Computed values

[r2SCAN+rVV10] RbNaZn2Br6 (space group No. 15): heat of formation = -1.3 eV per atom
[r2SCAN] Li2IrGa (space group No. 216): heat of formation = -0.4 eV per atom
[r2SCAN] YFeAl2 (space group No. 63): heat of formation = -0.3 eV per atom
[r2SCAN] La2AgZn4Ge3 (space group No. 115): heat of formation = -0.5 eV per atom
[r2SCAN] VCo6Si (space group No. 123): heat of formation = -0.1 eV per atom
[r2SCAN] La3Pd2Au3 (space group Cmcm): heat of formation = -0.9 eV per atom
[r2SCAN] Cs2S2O3·H2O (space group C2/m): heat of formation = -1.5 eV per atom
[r2SCAN] CaCuAuGa2 (space group No. 119): heat of formation = -0.4 eV per atom